First-principles data

## As₂Ga₃Sb in #36, (110) facet, thickness t = 12.1 Å
SCAN+rVV10 results
ionization potential: 5.0 eV